Computed values

cubic Ag₄Br₃Cl (Pm3̄m) / SevenNet-0 (machine-learned potential) / enthalpy of mixing ΔH_mix from the Fm3̄m end members AgBr and AgCl: 0.588 meV per atom